Simulation summary

* pristine Ir(111) slab, band of the symmetric Ru-C stretch of CH bonded to two C and Ru (one mode per cell) at the reacting site after the step RuCp2 → Ru(C5H5)* + C5H5*, 1.0 nm² cell: PBEsol (remark: not checked against measurements; the product may have lower forms) infrared intensity (per cell, field normal to the surface) 1.9 km/mol
* amorphous In-Ga-Zn-O (In:Ga:Zn = 3:2:1), Zn atom (bonded to 4 O; 2.69 Å from the defect) at an O vacancy (charge +2; the missing O was bonded to 1 In, 1 Ga and 1 Zn; nearest metals In at 2.2 Å, Ga at 2.5 Å, Zn at 2.7 Å, Zn at 2.7 Å and In at 3.5 Å): LAK on r2SCAN geometries (remark: such values missed their lab check; a learned potential made the glass) quadrupole coupling C_Q of ⁶⁷Zn -18.0 MHz
* 4H-carborundum (P6₃mc, #186), P_Si–P_C pair, 4H polytype, charge +1, spin 1/2, on the hexagonal site of C and the quasi-cubic site of Si, about Cs symmetry, nucleus: C with 1 P at 1.80 Å and 3 Si at 1.90 to 1.91 Å, 1.8 Å from the atom with the most spin: HSE06 (remark: this charge is never the stable one) principal ¹³C hyperfine value (smallest in size) 62.2 MHz, principal ¹³C hyperfine value (middle in size) 62.6 MHz, principal ¹³C hyperfine value (largest in size) 66.3 MHz, core-polarization part of the isotropic ¹³C hyperfine coupling 1.14 MHz
* carbon on the oxygen site with added hydrogen near the interface of a-Al₂O₃ on a-InGaZnO₄, 1.2 Å into the amorphous InGaZnO4 from interface 1: HSE06 (remark: one site in one model; a metastable level; the glass itself may hold the carrier; includes a wider rearrangement of the stack; this method missed its lab check) transition level above valence band of amorphous InGaZnO4 (+4/+3) 1.90 eV
* pristine β-Si₃N₄(0001), C atom (bonded to N and 3 C; C-N 1.50 Å, C-C 1.53 Å) of intact adsorbed W(NtBu)2(NMe2)2, coverage 0.67 per nm²: r2SCAN ΔSCF on r2SCAN+rVV10 geometries (remark: not checked against measurements; the surface is metastable, as it has a lower form; partly dissociated, with a bond stretched by over 18%) core-level C 1s binding-energy shift (relative to C bonded to N and 3 C in gaseous W(NtBu)2(NMe2)2) 0.46 eV, initial-state part of the C 1s shift (relative to C bonded to N and 3 C in gaseous W(NtBu)2(NMe2)2) 1.44 eV, final-state (screening) part of the C 1s shift (relative to C bonded to N and 3 C in gaseous W(NtBu)2(NMe2)2) -0.98 eV
* monoclinic HfO2 (P21/c), Ba on Hf's site next to S on O's site, charge -1, spin 1/2, on the O site with 3 Hf at a mean 2.08 Å, about C1 symmetry, nucleus: Hf with 7 O at 2.05 to 2.29 Å, 3.39 Å from the atom with the most spin: r2SCAN on HSE06 geometries (remark: this charge is never the stable one) net spin on the atom (in its Voronoi cell) -0.004 electrons
* (101)-oriented α-cristobalite SiO₂ with 4.9 × 10¹⁴ surface OCH₃ groups/cm², N atom (in C6H6N; bonded to H and C, and to C of the surface; accepting an H bond from O, donating an H bond to O) of reacted aniline (split into C7H9N (with CH3 from the slab, with no bond to the surface) and H (on O)), coverage 0.61 per nm²: r2SCAN ΔSCF on r2SCAN+rVV10 geometries (remark: not checked against measurements; other products may be lower) core-level N 1s binding-energy shift (relative to N bonded to 2 H and C in gaseous aniline) -1.31 eV, initial-state part of the N 1s shift (relative to N bonded to 2 H and C in gaseous aniline) -0.08 eV, final-state (screening) part of the N 1s shift (relative to N bonded to 2 H and C in gaseous aniline) -1.23 eV
* tetragonal rutile tin(IV) oxide, Mg_Sn center, net spin 2 μB at charge 0 and 1 μB at charge -1: r2SCAN (remark: the spin is unsure; a lower electronic state was found; depends on the cell's size; from an extrapolated curve; such barriers missed their lab check, and real ones can be far lower) classical capture barrier from the configuration-coordinate curves (electron capture at charge 0) 1.06 eV